First-principles data

formula, space group, functional, γ (most stable face and termination) [J m⁻²], "Φ (lowest-energy face, lowest-energy termination) [eV]"
Al₄As₂CsRh₆, "P4/mmm, no. 123", r2SCAN, 0.10, 1.59